Simulation summary

Formula  Symmetry  Theory  V/N [Å3/atom]
barium scandium silicide BaScSi  P4/nmm  r²SCAN  29